Calculated properties

compound & system & theory & remark & initial-state O 1s binding-energy shift (relative to its element's mean in the defect-free film) [eV] & initial-state O 1s binding-energy shift (relative to the same atom without the defect) [eV] \\
\hline
a-InGaZnO$_{4}$ cooled at a rate of 3 × 10¹² K/s & O atom (bonded to 1 In, 1 Ga and 1 Zn; 2.59 Å from the defect) at an O vacancy (charge +2; the missing O was bonded to 2 In, 1 Ga and 1 Zn; nearest metals Zn at 2.3 Å, Ga at 2.3 Å, In at 2.4 Å, In at 2.4 Å and Zn at 3.7 Å) & r²SCAN & not checked against measurements; a learned potential made the glass; without the cell's charged background, about 0.2 eV higher per unit of positive charge; with the core hole its sign may differ & 0.30 & 0.39 \\